Computed values

A surface Zr atom (bonded to 6 O and H, and to Si of the adsorbate; 1.3 Å below the adsorbate-free surface's top heavy atom) beside reacted Si2H6 (split into SiH3 (on O) and SiH3 (on Zr)) on clean monoclinic ZrO2(-111) surface (surface coverage 0.75 nm⁻²) was studied in r2SCAN on r2SCAN+rVV10 geometries (remark: other products may be lower; less sure, as electrons probably drifted into a level that the hole pulls down), where its Bader charge on core-ionised Zr, counting the hole's positive charge equals 2.61 e.